Computed values

Crystal & Case & Theory & Remark & Reaction energy per molecule (from the uncoated surface and the gas, negative if favourable) [eV] \\
\hline
bare (110)-oriented tantalum surface & ordered monolayer of the phosphonic acid C12H24F3O3P (R-PO(OH)2 → RPO3H* + ½ H2, R = 12,12,12-trifluorododecyl), packing density 3.72 molecules/nm², 2 per supercell & optB88-vdW on rev-vdW-DF2 geometries & not checked against measurements & -4.58 \\